DFT results

monoclinic ordered Hg<sub>0.2</sub>Cd<sub>0.8</sub>O (No. 12), (101) surface, HgCd<sub>4</sub>O<sub>5</sub> termination above HgCd<sub>4</sub>O<sub>5</sub> by DFT-r2SCAN -> outward relaxation of surface O atoms relative to the slab center 0.00 angstrom, outward relaxation of surface Cd atoms relative to the slab center -0.04 angstrom, outward relaxation of surface Hg atoms relative to the slab center 0.09 angstrom